Cu2Nb8O21 [C2/m], (010) surface by DFT (r2SCAN) → E_vac − E_VBM 5.8 eV
CdAu2 [Cmcm, #63] by DFT (r2SCAN) → V/N 18 Å³ per atom
Sr4GeTe2(131) [Cc, #9] by r2SCAN+rVV10 (remark: may be polar) → surface energy per unit area 0.7 J/m²
V6Al4Ga3Zn10CuN24 [P1, #1] by DFT (r2SCAN) → magnetic moment 0.0 Bohr magnetons per atom
Nb8Ba5TlKO26 [C2/m, #12] by DFT (r2SCAN) → magnetic moment 0.0 Bohr magnetons per atom
CaCdHf2O6 [P21/m] by hybrid DFT (HSE06) → calculated smallest direct band-gap energy Eg,dir 5.04 eV
Sn2Hf3C2 [P-3m1, #164] by DFT (r2SCAN) → K0 140 GPa
Al4RhRa [Cmcm, #63] by DFT (r2SCAN) → crystallographic density Dx 5.39 g/cc, energy above the convex hull of competing phases 257 meV/atom, cohesive energy 3.84 eV per atom, DOS at EF 0.50 per eV per atom
RhTi3V4S14 [P1] by DFT (r2SCAN) → crystallographic density Dx 3.67 g/cc, energy above the convex hull of competing phases 25 meV/atom, cohesive energy 4.84 eV per atom
Y3AsS3 [I4132], neutral S vacancy, S-rich by DFT (r2SCAN) → formation energy 4.4 eV
Ir3CsO6 [P63/m, #176] by DFT (r2SCAN) → crystallographic density Dx 7.48 g/cc, energy above the convex hull of competing phases 82 meV/atom, cohesive energy 4.86 eV per atom, DOS at EF 0.70 per eV per atom
TaScBC [Cmcm, #63] by DFT (r2SCAN) → crystallographic density Dx 8.50 g/cc, energy above the convex hull of competing phases 110 meV/atom, cohesive energy 7.17 eV per atom, DOS at EF 0.46 per eV per atom
MgMnZn4Sn6Sb3As9 [P1] by hybrid DFT (HSE06) → calculated energy band gap 0.5 eV
Ta4Ti4Sc17C21 [P-1, #2] by DFT (r2SCAN) (remark: the magnetic order is undecided) → magnetic moment 0.1 Bohr magnetons per atom
LaZr4Ru3Sn [P4/nmm] by DFT (r2SCAN) (remark: the magnetic order is undecided) → maximum atomic magnetic moment μ_max 0.26 Bohr magnetons, spontaneous magnetization 0.00 T, modulus of the electron spin polarization P(EF) 0.00 %, energy gain of the FM state over the most stable alternative spin configuration -2 meV per magnetic atom
ordered Sn0.75Ge1.25O3 [R-3, #148] by DFT (r2SCAN) → calculated smallest direct band-gap energy Eg,dir 3.42 eV
Fe7Mn2Si3 [Cmcm, #63] by DFT (r2SCAN) → calculated energy band gap 0.0 eV
lead metaborate (PbB2O4) [P2/c, #13] by DFT (r2SCAN) → E_form -2.2 eV per atom; vs measured: PbB2O4 (phase not stated): formation enthalpy = -372 kcal/mol (polycrystal, 298 K, solution calorimetry)
Sc3K3PoSe5 [Cm, #8] by hybrid DFT (HSE06) → calculated energy band gap 2.0 eV
In4Cd4Pd4IrLi3 [P4/mmm, #123] by r2SCAN+rVV10 → calculated energy band gap 0.0 eV
Hf14MgN14Cl14 [R-3, #148] by DFT (r2SCAN) → magnetic moment 0.0 Bohr magnetons per atom
Zr6Si2B [P-62m, #189] by DFT (r2SCAN) → calculated energy band gap 0.0 eV
CuBTe2 [I-42d] by r2SCAN+rVV10 → K0 79 GPa
Zr3ScC3Br2 [P2/c, #13] by DFT (r2SCAN) → E_form -1.3 eV per atom